Calculated properties

- (100)-oriented stannite HgCu2SiTe4 surface (I-42m), 9.1 Å film: r²SCAN (remark: doubtful: the gap is so narrow that the bands may be crossed or inverted) computed band gap 0.13 eV
- Al2Ga2In2P3N3 (Pmm2): r²SCAN computed band gap 0.00 eV
- Al2Fe3B2 (Cmmm): PBEsol+DMFT computed band gap 0.00 eV
- (11-20)-oriented CuScSe2 surface (P3m1), 11.7 Å film: HSE06 computed band gap 1.98 eV
- ZrSn3Te8 (P2/m): LDA computed band gap 0.00 eV
- WNiSi (Pnma), (001) surface, 10.4 Å film: HISS computed band gap 0.00 eV
- Sc4Sb3Te (Cmmm): HSE06 computed band gap 0.00 eV
- Ga2ZnSe4 (Cm): rev-vdW-DF2 computed band gap 0.00 eV [observed: Ga2ZnSe4 (phase not stated): band gap 2.2 eV (298 K, approximate)]
- Hg2Cd2SSe3 (Amm2): SCAN+rVV10 (remark: doubtful: the gap is so narrow that the bands may be crossed or inverted) computed band gap 0.04 eV
- (100)-oriented KRb2OCl surface (Cmcm), 4.1 Å film: r²SCAN computed band gap 1.16 eV
- (110)-oriented VMoTa4C6 surface (C2/m), 8.8 Å film: HSE06 computed band gap 0.00 eV
- (10-11)-oriented In2Ta3Se6 surface (R32), 5.0 Å film: HSE06 computed band gap 0.00 eV
- (110)-oriented AgMg3Sr4 surface (P4/mmm), 8.6 Å film: HISS computed band gap 0.00 eV
- Ni5Si, (010) film, about 11 Å thick: LDA computed band gap 0.00 eV
- SiGe (P21): LDA computed band gap 0.43 eV [observed: Si0.5Ge0.5 (alloy, amorphous): optical gap 1.45 eV (film, hydrogenated a-Si,Ge:H, about 50 at.% Ge, glow discharge, Tauc plot)]
- TaAsSe (Immm): r²SCAN computed band gap 0.00 eV